Simulation summary

When a surface Mo atom (bonded to 10 Mo, and to Si of the adsorbate; level with the adsorbate-free surface's top heavy atom) beside reacted SiH2Cl2 (split into SiH2 (on Mo) and 2 × Cl (on Mo)) on bare Mo(110) surface (coverage 0.89 per nm²) is calculated with PBEsol ΔSCF on r2SCAN+rVV10 geometries (remark: its lab check passed, but had no case like this; other products may be lower), the Mo 3d5/2 BE (vs. E$_{F}$, one-point calibration to experiment) is 227.55 eV and the E$_{B}$(Mo 3d5/2) − E$_{B}$(substrate Mo 3d5/2) is -0.34 eV. We ran HSE06 on r2SCAN geometries on a Zn atom (neighbours O at 2.03, 2.05, 2.06 and 2.08 Å; H at 1.82 Å; nearest metal Zn at 2.97 Å; 1.82 Å from the defect) at interstitial H (charge 0; as H on metal; nearest metals Zn at 1.8 Å, Zn at 1.8 Å, Zn at 2.9 Å, Zn at 3.1 Å and In at 3.6 Å) in amorphous In-Zn oxide (In:Zn = 1:1) (remark: a learned potential made the glass; the isotropic part lacks core polarization; this form is never the stable one in HSE06) and found that its isotropic ⁶⁷Zn hyperfine coupling constant is -46.7 MHz, its smallest-magnitude principal value of the ⁶⁷Zn hyperfine tensor is -34.7 MHz, its principal ⁶⁷Zn HFCC (middle in magnitude) is -46.2 MHz and its principal ⁶⁷Zn hyperfine coupling constant of largest magnitude is -59.1 MHz. We ran r2SCAN+rVV10 on Co(CO)$_{3}$(NO) adsorbed at the bare (110) facet of RuAl (coverage 1.00 per nm², intact) (remark: at best metastable, as a reacted form is lower in r2SCAN+rVV10) and found that its length of the shortest adsorbate-to-surface N-Al bond is 2.12 Å, its largest change in Co-N bond length on adsorption is 0.279 Å, its largest change in Co-C bond length on adsorption is 0.151 Å and its largest change in N-O bond length on adsorption is 0.144 Å. We ran HSE06 on r2SCAN geometries on a Ga atom (neighbours O at 1.82, 1.87 and 1.90 Å; H at 1.73 Å; nearest metal Ga at 2.59 Å; 1.63 Å from the defect) at an O vacancy holding one H (charge 0; as H on metal; the missing O was bonded to 2 Ga and 1 Zn; nearest metals Ga at 1.6 Å, Ga at 1.9 Å, Zn at 2.2 Å, Ga at 3.2 Å and Ga at 3.3 Å) in amorphous indium gallium zinc oxide with an atomic ratio of In:Ga:Zn = 1:3:2 (remark: a learned potential made the glass; this form is never the stable one in HSE06) and found that its integrated s spin density within the atom's PAW sphere is 0.010 electrons, its spin-up minus spin-down p occupancy of the atom's PAW sphere is 0.032 electrons and its d-projected spin population within the atomic PAW sphere is 0.024 electrons. When a C atom (bonded to 2 C and N; one of 2 alike) of intact adsorbed benzotriazole on clean (001) face of TiSi$_{2}$ in the C54 structure (coverage 0.64 per nm²) is calculated with PBEsol ΔSCF on r2SCAN+rVV10 geometries (remark: not checked against measurements; the thin slab distorts; the surface is metastable, as it has a lower form), the core-level C 1s binding-energy shift (relative to C bonded to N and 2 C in gaseous benzotriazole, 1.38, 1.40 and 1.41 Å from its heavy neighbours, after adding the adsorbate-free surface's work function) is -1.68 eV. When a silicon interstitial defect ($\mathrm{Si_{i}}$) in B-Nb$_{2}$O$_{5}$ is calculated with r2SCAN with HSE06 band edges + a polaron self-interaction correction (remark: a lower state may be missing), the ZPL energy for hole capture by the +3 charge state is 3.17 eV, the reorganization energy for hole capture by the q = +3 defect is 0.94 eV, the average phonon energy ⟨ħω⟩ for hole trapping at a defect of charge +3 is 80 meV, the lower-bound estimate of the Huang–Rhys parameter S for hole trapping in charge state +3 is 11.8, the classical barrier height E$_{b}$ for nonradiative h⁺ capture at q = +3 is 1.33 eV and the emission linewidth at room temperature for hole capture by the +3 charge state is 0.67 eV. When a substitutional chlorine impurity at the carbon site (ClC) in 3C-SiC in No. 216 (charge +3, no free-carrier scattering, 1e20 defects/cm³) is calculated with HSE06 (partly with r2SCAN force constants) + T-matrix and Boltzmann transport (remark: the same calculation in r2SCAN missed its lab check on dopants that give free carriers; from a small supercell, whose images affect the defect strongly), the ⟨τ$_{ph}$-def⁻¹⟩ at 2 THz (mass difference only) is 0.048 ns⁻¹, the ⟨τ$_{ph}$-def⁻¹⟩ at 3 THz (mass difference only) is 0.27 ns⁻¹, the ⟨τ$_{ph}$-def⁻¹⟩ at 4 THz (mass difference only) is 1.0 ns⁻¹, the ⟨τ$_{ph}$-def⁻¹⟩ at 6 THz (mass difference only) is 8.7 ns⁻¹, the ⟨τ$_{ph}$-def⁻¹⟩ at 8 THz (mass difference only) is 44 ns⁻¹ and the ⟨τ$_{ph}$-def⁻¹⟩ at 12 THz (mass difference only) is 22 ns⁻¹. When an O vacancy with added NH near the interface of amorphous SiO2 on amorphous InGaZnO4 (1.3 Å into the amorphous InGaZnO4 from interface 1) is calculated with DFT-HSE06 (remark: one site in one model; a lower structure may be missing; the passivant doesn't stay bonded at the defect; includes a wider rearrangement of the stack; an unsure charge correction; not checked against measurements), the energy released on binding a free NH radical with the Fermi level at the top of the amorphous InGaZnO$_{4}$ valence band is 3.43 eV. When non-polar orthorhombic (Pbcn) HfO$_{2}$ with W on 12.5% of the cation sites and charge-compensating vacancies on 6.25% of the cation sites (stress-free, one quasi-random Hf26W4O64 cell) is calculated with HSE06 on r2SCAN+rVV10 geometries (remark: not checked against measurements), the energy difference from the polar Pca2_1 phase, E − E(Pca2_1) is -54.6 meV per formula unit. When a Si atom (bonded to 1 N at 1.88 Å and 2 C at 2.03 to 2.05 Å; 0.0 Å from the defect's centre; 0.4 Å into the 4H-SiC from the interface) at a Si dangling bond (backed by two C and one N) (charge -1; 0.4 Å into the 4H-SiC from the interface) in a stack of N-incorporated SiO$_{2}$ on 4H-SiC(11$\bar{2}$0) is calculated with r2SCAN ΔSCF on HSE06 geometries (remark: atoms' shifts narrowly missed their lab check; one small model of the interface; the frozen core made Si's shifts 12% too large in test molecules), the Si 2p core-level shift relative to the mean binding energy inside defect-free 4H-SiC is -1.67 eV. When a near-interface Si vacancy at SiO$_{2}$ on Si(001) (model 3) (4.8 Å into the Si from interface 2, at a site bonded to 4 Si) is calculated with HISS (remark: one site in one model; a nearby site is lower; a lower state of another sort isn't counted; the defect moves or rebonds away from this site; not converged with the cell's size; the same calculation in HSE06 missed its lab check), the U_eff = E(q+1) + E(q−1) − 2E(q) at q = 0 is 0.41 eV. When the dissociation of adsorbed COH to adsorbed OH and C on the Ru/Si termination of CsCl-type RuSi(110) is calculated with harmonic transition-state theory on rev-vdW-DF2 (remark: this method missed its lab check on barriers; the surface itself rearranges; a lower minimum than the products' lies just after the saddle), the log10 of the reverse rate constant in s⁻¹ at 300 °C, per site at unit coverages is 0.9. We ran transition-state theory on r2SCAN+rVV10 on bis(ethylcyclopentadienyl)ruthenium adsorbed on a full inhibitor layer of hexamethyldisilazane (bound by SiMe3(NHSiMe3) → Si2C6H18N* + ½ H2; 1.7 per nm²) on bare TiN(100) (1.78 nm² cell) (remark: not checked against measurements; its electronic state is in doubt; with estimated vibrations) and found that its activation energy for molecular desorption from the Arrhenius equation at 250 °C is 0.93 eV, its lg(A/s⁻¹) for desorption of the undissociated molecule, T = 250 °C is 18.2, its log10(k$_{des}$/s⁻¹) for molecular desorption at 150 °C is 7.1, its log10(k$_{des}$/s⁻¹) for molecular desorption at 250 °C is 9.2 and its log10(k$_{des}$/s⁻¹) for molecular desorption at 350 °C is 10.7. When AlCl3 adsorbed on a full inhibitor layer of aniline (bound by aniline → C6H6N* + ½ H2; 2.0 per nm²) on pristine W(110) (1.48 nm² cell, gas at 10 Pa) is calculated with transition-state theory on optB88-vdW//r2SCAN+rVV10 (remark: not checked against measurements; with estimated vibrations), the log10 of the equilibrium fractional coverage by the intact molecule at 250 °C, ignoring reactions is 0.0. When the gas-phase dissociative electron attachment e⁻ + ZnMe(OAc) → Zn(OAc) + CH3⁻ is calculated with r2SCAN-D4//ωB97X-D3(BJ) (remark: not checked against measurements), the E$_{th}$ (thermochemical, 0 K) is 3.05 eV. When Ni on Si's site in Si2N2O in Cmc21 (in its lowest form at each charge) is calculated with DFT-HSE06 (remark: not checked against measurements), the relaxation volume in charge state -1 with the Fermi level at the valence band maximum is 9.0 Å^3 and the defect relaxation volume in charge state -1 at E$_{F}$ = E$_{CBM}$ is -0.2 Å^3. When the reaction HfCl4 → HfCl3* + Cl* on hydroxylated wurtzite ZnO(0001), with 5.6 bridging OH per nm² (1.08 nm² cell) is calculated with rev-vdW-DF2//r2SCAN+rVV10 (remark: r2SCAN+rVV10 missed its lab check on barriers; the polar slab has an unscreened field), the apparent activation energy relative to the separated reactants is -2.87 eV. We ran r2SCAN+rVV10 on one H2 molecule in non-crystalline SiO$_{2}$ of normal mass density from a bond-switching simulation (at one cell's bottleneck, in a ring of 8 Si and 8 O atoms, centred 2.12 Å from the nearest atom of the undisturbed glass, closest contact H to O 2.41 Å, at the transition state) (remark: the glass is a bond-switching model) and found that its highest harmonic frequency of the guest (host atoms fixed) is 4450 cm⁻¹, its ω$_{harm}$ of the guest (2nd highest mode, fixed host) is 690 cm⁻¹, its 3rd highest harmonic frequency of the guest (host atoms fixed) is 360 cm⁻¹, its 4th highest harmonic frequency of the guest (host atoms fixed) is 310 cm⁻¹ and its 5th highest harmonic frequency of the guest (host atoms fixed) is 120 cm⁻¹. We ran B2GP-PLYP-D3(BJ)//ωB97X-D3(BJ) on electron-attachment-induced OH loss from gas-phase TaO(OH)$_{2}$ giving TaO(OH)⁻ (remark: not checked against measurements) and found that its E$_{th}$ (thermochemical, 0 K) is 4.41 eV. When a free-standing 0.99 nm thick (110) film of CuAl2 in I4/mcm (9 atomic layers, both faces Al-terminated and cut 1.35 Å above the next Al layer, 300 K, current along [001]) is calculated with RPBE on rescaled r2SCAN geometries (remark: not checked against measurements), the ballistic conductance per width G/W at -0.2 eV relative to the Fermi level is 12.8 G₀/nm, the ballistic conductance per width G/W at -0.1 eV relative to the Fermi level is 11.8 G₀/nm, the ballistic conductance per width G/W at +0.1 eV relative to the Fermi level is 11.5 G₀/nm and the ballistic conductance per width G/W at +0.2 eV relative to the Fermi level is 10.3 G₀/nm. We ran r2SCAN+rVV10 on P21/c HfO$_{2}$ (clamped to the polar phase's (101) plane at +2% biaxial strain, in its own lowest orientation) and found that its mass per unit volume is 10.791 g/cm^3 and its effective phonon frequency of the polar modes is 354 cm⁻¹. We ran r2SCAN+rVV10 on the reaction O-H* + MoCp2H2 → O-MoH2(C5H5)* + CpH (MoCp2H2 = bis(cyclopentadienyl)dihydridomolybdenum) at a full inhibitor layer of acetic acid (bound by AcOH + OH* → C2H3O2* + H2O; 5.4 per nm²), less one molecule per cell, on non-crystalline Al$_{2}$O$_{3}$ with 7.2 surface OH groups per square nanometer (1.11 nm² cell) (remark: an unconfirmed saddle; one patch of a glass that a learned potential made; the reference layer relaxed to a lower form; the slab has a lower form) and found that its reacting H–C bond distance at the saddle point is 1.37 Å, its reacting Mo–O bond distance at the saddle point is 2.05 Å, its reacting O–H bond distance at the saddle point is 1.26 Å, its reacting Mo-C distance at the transition state, shortest of 5 is 2.74 Å and its largest of 5 reacting Mo–C interatomic distances at the saddle point is 3.94 Å. We ran LAK on r2SCAN geometries on an In atom (bonded to 5 O; 3.89 Å from the defect) at an O vacancy (charge 0; the missing O was bonded to 2 In and 1 Ga; nearest metals In at 1.7 Å, Ga at 1.7 Å, In at 1.8 Å, Zn at 3.4 Å and In at 3.8 Å) in amorphous InGaZnO4 of low density (4.75 g/cm³) (remark: such values missed their lab check, which had only other elements; a learned potential made the glass) and found that its quadrupole coupling constant C_Q of ¹¹⁵In is -138 MHz. When an In atom (bonded to 7 O at 2.06 to 2.44 Å) in amorphous indium-gallium oxide (2:1 In:Ga) (defect-free, quenched sample 2) is calculated with r2SCAN with semicore states (remark: such values missed their lab check, which had only other elements; a learned potential made the glass), the quadrupole coupling constant C_Q of ¹¹⁵In is -287 MHz.